DFT results

Formula, Space group, Case, Method, Electron effective mass [m_e]
Bi2ScAlO6, R3, 1/1 superlattice, RPBE, 0.56